DFT results

* Hf2ZrN2 (hafnium zirconium nitride) [#160]: HSE06 calculated band gap 0.00 eV
* Mg4Zn2S3Se3 [P3m1], on the lattice of Cd4Zn2S3Se3: CAM-B3LYP calculated band gap 5.62 eV
* HfFeGa5 [P4/mmm], -3.6% uniaxial strain along [100], other dimensions held: LAK calculated band gap 0.00 eV
* Mg2BeS3 (magnesium beryllium sulfide) [#9], +4.5% shear, axes [010] and [001]: HSE06 calculated band gap 4.31 eV
* SnB2TiSe6 [#148]: r²SCAN calculated band gap 0.40 eV
* B2AsSb [#115], +1.5% shear, axes [100] and [001]: DSH calculated band gap 1.35 eV
* chalcopyrite ZnSnP2, +1.6% uniaxial deformation along [001]: CAM-B3LYP+SOC calculated band gap 3.96 eV [measured: unstrained ZnSnP2 (I-42d): band gap 1.66 eV]
* In3Al2P2Sb3 [#160]: rev-vdW-DF2 calculated band gap 0.00 eV
* In10PN [#10]: r²SCAN calculated band gap 0.00 eV
* BaLaIn2 intermetallic [#123]: vdW-DF-cx calculated band gap 0.00 eV
* AuAlS2 [I-42d]: HSE06 calculated band gap 1.90 eV
* LiScNiSi (lithium scandium nickel silicide) [#216], ε_biax = +2.4% in the (001) plane, all other strains zero: HSE06 calculated band gap 0.83 eV